Crystal	Symmetry	Case	Theory	Remark	Surface energy [J/m^2]	experiment
(110)-oriented CNTi2 surface	P4/mmm, #123	8.5 Å thick film	GGA-PBEsol	-	1.60	-
(100)-oriented rutile-type silicon(IV) oxide surface	-	18.9 Å thick film	revPBE	doubtful: it includes the strain energy of another functional's geometry	0.84	SiO2 (phase not stated): mean surface energy = 0.307 J/m² (silica)
PdNiBi2	P-3m1	(10-10) surface, 3.7 Å film	GGA-PBE	-	0.56	-
tetrataenite (FeNi)	-	(110)-oriented surface, 8.9 Å thick film	GGA-PBEsol	doubtful: it includes the strain energy of another functional's geometry	2.76	-